{"formula": "Cs2LiNbS4", "sg": "C2", "xc": "DFT (r2SCAN)", "maximum longitudinal piezoelectric constant e_33 [C m⁻²]": 0.20, "hydrostatic piezoelectric charge coefficient [pC/N]": 2.0, "lowest eigenvalue of the piezoelectric strain tensor d_3jk (field along polar axis 3) [pC/N]": -4.1}